MgZnSe2 (space group R-3m) by DFT-PBEsol => bulk modulus 73 GPa
ZnAlInTiO6 (space group R3) by DFT (r2SCAN) => static permittivity 20
BaSr3CaO5 (space group Cm, #8) by hybrid DFT (HSE06) (remark: doubtful) => hole mass (harmonic mean over directions) 0.866 m_e
InAlBP3 (space group Pmn2_1, #31) by DFT-PBEsol (remark: without LO-TO splitting) => top optical phonon 673 cm⁻¹
Zn2Y2Cu2As3P (space group Cm, #8) by hybrid DFT (HSE06) => calculated band gap 0.5 eV
Hf4PdHg (space group P4/mmm) by r2SCAN+rVV10 => energy of formation -0.4 eV per atom
MgCdZn2Te4 (space group Cm, #8) by optPBE-vdW => mean electron mass 0.09 electron masses
W2Ru2GeSi7 (space group P4mm, #99) by MACE-MPA-0 (machine-learned potential) => lowest optical phonon at the zone centre (negative if imaginary) 58.56 cm⁻¹